Relaxed structures from a DFT study of an O vacancy near the interface of orthorhombic HfO2(100) on amorphous Al2O3

They can include metastable forms and reference structures, such as a clean host or a free molecule. Learned potentials proposed many of the starting structures, and made any amorphous part.

A periodic cell (Al108Hf100O361, charge +1, net moment 1 μB), relaxed in HSE06:
569
Lattice="11.312 11.2991 0 -11.2096 11.2991 0 0 0 24.4026" pbc="T T T"
O 4.506 10.637 0.024
O 7.119 15.223 0.049
O 1.374 3.417 0.141
O -2.732 6.188 0.131
O -7.668 8.141 0.101
O -6.764 10.705 0.086
O -4.945 12.754 0.13
O 6.311 12.773 0.087
O 3.605 8.124 0.159
O 1.351 14.738 0.156
O 6.835 8.54 0.255
O -4.297 8.8 0.318
O -1.3 10.034 0.324
O 10.116 10.158 0.328
O -6.55 15.643 0.278
O 4.689 15.721 0.269
O -0.212 6.498 0.533
O -2.146 13.492 0.523
O 9.044 13.508 0.522
O -0.324 17.806 0.51
O -9.413 10.961 0.573
O 1.934 11.013 0.585
Hf -4.789 10.824 0.888
Hf 6.392 10.907 0.941
Hf 4.156 17.64 1.05
Hf -2.457 4.286 1.129
Hf 4.107 6.305 1.1
Hf -9.314 13.004 1.146
Hf 1.967 13.017 1.129
Hf -2.445 15.5 1.096
Hf -0.224 8.416 1.193
Hf -0.125 19.693 1.221
Hf 1.012 5.087 1.4
Hf 1.052 16.39 1.419
Hf -3.774 7.252 1.525
Hf -7.97 9.686 1.476
Hf 3.252 9.67 1.455
Hf -1.305 11.852 1.486
Hf -5.676 14.194 1.451
Hf 5.583 14.257 1.458
Hf 9.911 11.963 1.57
Hf -3.585 18.695 1.661
O -7.445 13.068 1.838
O 8.178 10.837 1.927
O 3.83 13.075 1.85
O 6.006 6.224 1.98
O -3.097 10.912 2.007
O 1.617 19.826 2.041
O -0.69 4.021 2.077
O 1.538 8.55 2.066
O -0.666 15.343 2.052
O -5.366 6.2 2.233
O -1.863 7.92 2.391
O -1.749 19.282 2.435
O 0.448 1.153 2.513
O 2.751 5.619 2.503
O 5.093 10.149 2.457
O -6.152 10.158 2.48
O 0.504 12.432 2.472
O -3.898 14.701 2.485
O 2.82 16.92 2.513
O 7.347 14.695 2.551
O 1.623 3.377 2.747
O 3.861 7.92 2.736
O -7.401 7.953 2.724
O 6.115 12.466 2.693
O 1.653 14.697 2.735
O -2.832 16.968 2.7
O -2.935 5.652 2.772
O -0.659 10.188 2.787
O -5.177 12.526 2.771
O -0.608 21.53 2.81
O 0.383 6.338 3.134
O -6.323 15.304 3.146
O 0.433 17.678 3.087
O -4.147 8.511 3.187
O 7.127 8.564 3.234
O -8.586 10.842 3.156
O 2.69 10.827 3.182
O -1.814 13.012 3.202
O 9.425 13.027 3.249
O 4.932 15.219 3.199
Hf -2.447 9.631 3.695
Hf -6.858 11.909 3.739
Hf 4.389 11.926 3.717
Hf -0.12 14.155 3.738
Hf -0.149 2.889 3.778
Hf -4.693 5.103 3.834
Hf 2.095 7.392 3.765
Hf 8.858 9.683 3.765
Hf -4.625 16.393 3.762
Hf 2.178 18.692 3.778
Hf 3.073 4.063 4.086
Hf -1.424 6.339 4.069
Hf -5.939 8.601 4.103
Hf 5.289 8.618 4.106
Hf 0.84 10.842 4.092
Hf -10.415 10.86 4.105
Hf -3.648 13.089 4.06
Hf 7.57 13.138 4.085
Hf 3.112 15.361 4.095
Hf -1.344 17.617 4.091
O 5.435 6.543 4.606
O 7.705 11.078 4.643
O -8.022 13.311 4.622
O 3.213 13.301 4.611
O -1.238 15.605 4.647
O 0.999 20.112 4.639
O -1.302 4.309 4.667
O -5.837 6.559 4.703
O 0.955 8.809 4.657
O -3.549 11.049 4.655
O 0.159 1.291 5.128
O 2.423 5.803 5.099
O -2.066 8.079 5.082
O -6.575 10.347 5.129
O 4.682 10.36 5.122
O 0.216 12.583 5.103
O -4.288 14.839 5.102
O 2.458 17.106 5.108
O -2.01 19.378 5.083
O 6.955 14.837 5.179
O -3.146 17.111 5.316
O 1.31 3.538 5.369
O -3.202 5.809 5.355
O -7.72 8.082 5.362
O 3.562 8.078 5.362
O -0.93 10.332 5.378
O 10.32 10.336 5.385
O -5.41 12.579 5.381
O 5.829 12.593 5.351
O 1.357 14.832 5.368
O -0.186 6.547 5.816
O -4.687 8.809 5.839
O 6.562 8.809 5.836
O 2.075 11.043 5.847
O -9.175 11.051 5.844
O -2.403 13.326 5.822
O 8.844 13.328 5.837
O -6.885 15.568 5.814
O 4.356 15.569 5.833
O -0.129 17.841 5.807
Hf -2.556 4.074 6.399
Hf 4.215 6.32 6.367
Hf -0.298 8.596 6.378
Hf -4.77 10.848 6.394
Hf 6.478 10.856 6.386
Hf -9.263 13.089 6.391
Hf 1.991 13.081 6.38
Hf -2.509 15.367 6.374
Hf 4.262 17.627 6.393
Hf -0.241 19.894 6.383
Hf 0.961 5.122 6.711
Hf -3.526 7.384 6.711
Hf -8.004 9.649 6.742
Hf 3.249 9.647 6.742
Hf -1.266 11.905 6.704
Hf 9.989 11.921 6.721
Hf -5.738 14.15 6.722
Hf 5.517 14.158 6.74
Hf 1.015 16.404 6.715
Hf -3.474 18.684 6.699
O 6.055 6.216 7.216
O -0.725 3.957 7.292
O -5.209 6.219 7.253
O 1.53 8.533 7.288
O -2.967 10.768 7.31
O 8.286 10.765 7.299
O -7.442 12.998 7.295
O 3.814 12.992 7.289
O -0.685 15.258 7.282
O 1.58 19.835 7.284
O 0.469 1.116 7.722
O 2.742 5.647 7.677
O 0.513 12.412 7.71
O -3.97 14.7 7.717
O 2.782 16.936 7.695
O -1.702 19.219 7.743
O -1.754 7.919 7.751
O -6.215 10.16 7.797
O 5.046 10.162 7.79
O 7.294 14.696 7.755
O -2.79 16.942 7.946
O 1.616 3.374 8.02
O -2.839 5.641 7.964
O -7.369 7.91 7.974
O 3.898 7.911 7.972
O -0.636 10.153 7.987
O -5.084 12.435 8.021
O 6.176 12.435 8.008
O 1.657 14.669 8.018
O -0.587 21.457 7.987
O 0.4 6.245 8.448
O 0.443 17.551 8.442
O -4.094 8.467 8.462
O 7.167 8.46 8.453
O -8.563 10.749 8.496
O 2.699 10.745 8.498
O -1.833 13.042 8.47
O 9.431 13.043 8.479
O -6.312 15.257 8.468
O 4.944 15.255 8.479
Hf -0.186 2.847 9.023
Hf -4.655 5.125 8.995
Hf 2.129 7.347 8.98
Hf -6.831 11.866 9.033
Hf 4.428 11.865 9.029
Hf -0.144 14.14 9.015
Hf -4.603 16.423 8.978
Hf 2.17 18.645 8.983
Hf -2.425 9.664 9.054
Hf 8.829 9.666 9.051
Hf 3.102 3.983 9.349
Hf -1.406 6.353 9.339
Hf -10.429 10.765 9.287
Hf 0.832 10.758 9.285
Hf -1.361 17.653 9.335
Hf -5.886 8.533 9.392
Hf 5.376 8.533 9.389
Hf -3.628 13.12 9.406
Hf 7.627 13.129 9.411
Hf 3.141 15.285 9.351
O -5.909 6.493 9.817
O 5.359 6.491 9.806
O 0.943 8.753 9.906
O -8.025 13.247 9.919
O 3.236 13.246 9.916
O 0.988 20.056 9.902
O -1.235 4.327 9.981
O -3.567 11.101 9.963
O 7.691 11.104 9.957
O -1.183 15.628 9.975
O 2.451 5.713 10.216
O 2.489 17.013 10.22
O 0.194 1.193 10.283
O 0.248 12.487 10.272
O -4.22 14.868 10.32
O 7.027 14.868 10.343
O -1.993 8.081 10.398
O -1.944 19.384 10.393
O -3.228 5.849 10.517
O -6.534 10.298 10.492
O 4.728 10.298 10.489
O -3.178 17.151 10.511
O -7.748 8.027 10.628
O 3.522 8.026 10.633
O -0.981 10.379 10.594
O 10.273 10.383 10.594
O 1.305 3.463 10.691
O -5.49 12.626 10.69
O 5.77 12.624 10.685
O 1.353 14.759 10.687
O -4.528 8.846 11.007
O 6.74 8.85 11.001
O -0.185 6.579 11.169
O -9.166 10.882 11.173
O 2.096 10.877 11.179
O -2.364 13.31 11.152
O 8.894 13.314 11.153
O -6.863 15.52 11.199
O 4.382 15.522 11.206
O -0.146 17.879 11.17
Hf -9.343 12.856 11.497
Hf 1.917 12.851 11.49
Hf -2.671 4.133 11.631
Hf 4.091 6.253 11.599
Hf -0.242 8.703 11.624
Hf -2.619 15.435 11.624
Hf 4.133 17.555 11.601
Hf -0.197 20.005 11.621
Hf -4.768 10.81 11.684
Hf 6.491 10.81 11.683
Hf 0.8 5.027 11.882
Hf -3.419 7.376 11.938
Hf 0.844 16.321 11.878
Hf -3.364 18.678 11.941
Hf -7.882 9.505 12.084
Hf 3.383 9.504 12.094
Hf -1.242 11.9 12.15
Hf 10.02 11.907 12.149
Hf -5.886 14.028 12.19
Hf 5.37 14.028 12.184
O -5.38 6.781 12.329
O 5.887 6.785 12.326
O -0.856 4.092 12.634
O -0.815 15.381 12.631
O 2.369 5.887 12.71
O -2.864 10.617 12.666
O 8.394 10.636 12.679
O -7.805 13.27 12.716
O 3.448 13.265 12.718
O 2.406 17.2 12.703
O 1.497 8.492 12.764
O 1.543 19.8 12.755
O 0.394 1.63 12.906
O 0.446 12.92 12.898
O -4.115 14.677 12.943
O 7.135 14.673 12.941
O -2.961 5.675 13.07
O -1.615 8.043 13.094
O -0.2 10.297 13.083
O -2.907 16.978 13.074
O -1.563 19.358 13.101
O -0.147 21.607 13.076
O -6.065 9.769 13.158
O 5.196 9.775 13.157
O -5.106 12.22 13.186
O 6.146 12.221 13.187
O -7.462 7.684 13.389
O 3.809 7.681 13.396
O -3.893 8.195 13.824
O 7.364 8.22 13.811
O 1.403 15.173 13.849
O -1.872 1.947 13.896
Al -0.34 2.961 13.928
O 1.364 3.852 13.893
Al -5.658 7.756 13.866
Al 5.613 7.753 13.871
O -8.402 10.41 13.865
O 2.859 10.396 13.882
O -1.817 13.23 13.895
Al -0.283 14.249 13.922
Al 2.11 7.128 14.018
Al -2.611 9.461 14.044
Al 2.149 18.431 14.012
Al 2.895 2.893 14.143
Al 8.64 9.478 14.056
Al 2.922 14.199 14.131
O -6.795 15.087 14.096
O 4.453 15.076 14.102
Al 1.19 9.867 14.167
Al 1.242 21.18 14.152
Al -3.315 14.009 14.346
Al 7.927 14.002 14.345
O 0.323 6.337 14.425
O 0.365 17.641 14.436
Al -3.612 5.726 14.707
Al -1.118 7.312 14.704
Al -3.54 17.009 14.722
Al -1.064 18.634 14.71
O -5.36 6.059 14.783
O 5.92 6.051 14.778
Al -4.828 11.637 14.814
Al 6.418 11.625 14.812
Al -7.06 9.914 14.967
Al 4.193 9.899 14.993
Al 4.467 5.144 15.182
O -3.498 10.514 15.22
Al 4.508 16.435 15.182
O 2.757 5.797 15.341
O 1.583 8.381 15.267
O 7.76 10.524 15.252
O 2.796 17.084 15.334
O 1.625 19.695 15.251
O -3.232 4.126 15.388
Al 0.974 4.944 15.385
O -1.261 9.003 15.367
O -3.13 15.415 15.411
Al 1.017 16.235 15.379
O -1.213 20.333 15.372
O -6.028 8.484 15.458
O 5.251 8.483 15.466
O -4.256 13.122 15.491
O 7.002 13.102 15.494
O -8.808 13.388 15.516
O 2.334 13.436 15.496
O -0.503 3.869 15.562
O 0.771 10.928 15.605
O -10.48 10.954 15.592
O -0.433 15.13 15.565
O -2.355 6.543 15.715
O -2.314 17.882 15.71
O -6.203 11.27 15.781
O 5.055 11.26 15.797
O -8.051 9.921 16.488
O 3.224 9.884 16.516
Al -9.49 12.182 16.457
Al 1.686 12.219 16.453
Al -0.232 21.249 16.543
Al -1.947 4.019 16.611
Al -0.284 9.91 16.558
Al -1.852 15.242 16.654
O 4.435 4.862 16.937
Al 2.202 8.586 16.931
Al -3.078 10.251 16.911
Al 8.19 10.28 16.948
O 4.473 16.152 16.936
Al 2.248 19.91 16.906
Al -5.174 8.091 16.957
Al 6.104 8.11 16.969
O -2.219 2.35 17.214
O 1.166 5.214 17.21
Al -3.914 13.279 17.188
Al 7.346 13.276 17.186
O 1.198 16.524 17.207
O -3.438 8.579 17.281
O 7.832 8.606 17.305
O -2.169 13.594 17.292
O -4.648 6.419 17.413
O -1.484 10.842 17.408
O 9.797 10.903 17.422
O -4.574 17.727 17.391
Al 2.92 5.644 17.477
Al -6.908 10.928 17.462
Al 4.324 10.946 17.475
Al 2.956 16.941 17.458
Al -2.686 18.146 17.633
O 0.532 1.444 17.67
Al -2.749 6.846 17.653
O -3.972 11.568 17.708
O 0.511 12.707 17.703
O 3.121 18.664 17.742
O 3.089 7.361 17.799
O 0.706 9.101 17.785
O 7.35 11.597 17.796
O -8.367 11.961 17.826
O 2.859 11.987 17.764
O 0.76 20.448 17.765
O 5.295 9.323 17.929
O -5.944 9.351 17.885
O 6.452 14.474 17.945
Al 5.962 16.121 17.902
Al -5.291 16.152 17.906
O -2.355 5.049 17.982
O -4.776 14.503 17.967
O -2.218 16.352 17.974
Al -1.13 1.27 18.081
Al -1.136 12.459 18.236
O -0.936 18.449 18.237
O -0.985 7.098 18.255
Al 0.213 5.809 18.594
Al 0.255 17.151 18.582
O 5.094 11.5 19.025
O -6.173 11.446 19.056
Al -9.525 12.423 19.109
Al 1.716 12.435 19.085
O 3.092 5.327 19.291
Al 0.024 8.287 19.288
O 3.139 16.649 19.282
Al 0.06 19.638 19.25
Al -4.289 11.36 19.433
O 1.195 6.952 19.506
Al 6.925 11.363 19.512
O 1.243 18.317 19.474
Al -6.266 9.247 19.588
Al 4.949 9.2 19.619
O -1.144 2.04 19.721
O 1.639 2.85 19.714
O -3.337 6.783 19.727
O 1.718 14.177 19.706
O 5.86 16.22 19.666
O -5.398 16.254 19.661
O -3.262 18.078 19.672
Al 3.09 18.552 19.723
O -0.493 4.687 19.755
Al 3.032 7.215 19.797
O -6.312 7.489 19.846
O -8.056 9.204 19.827
O -10.686 11.183 19.849
O 0.518 11.17 19.849
O -1.043 13.45 19.763
O -0.401 16.071 19.812
O 3.189 9.177 19.939
O -2.414 11.498 19.911
Al -2.294 5.112 19.951
O 4.98 7.469 20.035
Al -2.208 16.462 19.96
O -1.515 8.873 20.103
O -1.476 20.26 20.066
Al 3.035 3.853 20.203
O 8.719 11.432 20.167
O -6.788 14.095 20.183
Al 3.095 15.188 20.232
O -3.194 3.649 20.314
Al -5.019 6.449 20.328
O -4.755 9.915 20.334
O -4.399 12.897 20.286
O 4.461 14.099 20.349
O -3.128 15.019 20.346
Al 0.039 3.152 20.376
Al 6.323 6.421 20.436
O 6.416 9.904 20.369
O 2.814 11.877 20.381
Al -6.763 12.36 20.427
O 6.754 12.882 20.424
Al 0.147 14.524 20.402
Al -4.969 14.64 20.351
Al 6.266 14.65 20.449
O -8.457 11.891 20.504
Al 4.5 12.325 20.46
Al -1.01 10.549 20.569
Al 10.283 10.632 20.564
Al -2.627 13.289 20.608
Al -9.213 10.253 20.7
Al 1.975 10.294 20.723
Al 8.578 13.226 20.654
O 0.786 8.928 20.925
O 0.808 20.297 20.914
Al -2.407 7.664 21.146
Al -2.449 19.074 21.056
O -1.907 17.421 21.547
O -1.996 5.966 21.566
O 3.056 7.038 21.803
O 3.001 18.499 21.784
O 2.526 4.228 21.918
O -6.198 11.566 21.938
O 2.523 15.646 21.916
O 7.239 8.281 21.957
O 4.911 11.331 21.951
O 0.185 2.751 22.095
O -4.923 6.234 22.058
Al 6.286 9.979 22.126
Al -4.92 10.211 22.073
O 0.278 14.1 22.119
O -4.562 17.093 22.054
O -3.55 8.636 22.162
O -5.183 14.527 22.204
O -0.934 10.608 22.314
O 10.479 10.811 22.329
O 6.215 14.793 22.275
Al 0.242 19.477 22.337
O 0.467 6.325 22.436
Al 0.352 8.09 22.395
O -8.557 10.115 22.422
O -2.497 13.33 22.389
O 8.746 13.349 22.428
O -6.04 8.868 22.469
O 2.094 10.658 22.469
O 0.433 17.735 22.465
Al 2.096 5.813 22.641
Al 2.103 17.243 22.63
O -1.537 19.636 22.666
O -1.382 8.013 22.815
Al -7.734 8.555 22.784
Al 1.767 2.938 22.889
Al 4.166 7.83 22.931
Al 1.858 14.322 22.92
Al -4.81 7.748 23.13
Al -7.544 11.446 23.1
Al 3.552 11.431 23.145
Al -2.257 9.695 23.207
Al 9.153 9.969 23.232
Al -1.228 17.276 23.241
Al -1.255 6.035 23.281
Al 6.971 7.157 23.297
O 7.508 10.627 23.272
O -3.763 10.823 23.3
Al -4.017 13.645 23.294
Al -5.385 15.981 23.256
Al -1.112 2.507 23.432
O -8.482 12.888 23.407
Al -1.042 13.768 23.406
Al 7.274 13.777 23.36
Al 6.032 16.243 23.388
O 2.901 13.046 23.482
Al 0.621 10.723 23.561
O 5.243 6.556 23.679
O -1.306 15.563 23.737
O -1.279 4.264 23.783
O 0.812 8.921 23.849
O 0.812 20.227 23.793
Al 0.498 22.047 23.807
O -0.017 12.376 24.17
O -0.078 1.175 24.267
O -5.441 6.582 24.289
O -4.131 15.17 24.32
O -2.907 17.652 24.294
O 2.412 5.798 24.357
O 2.385 17.153 24.363
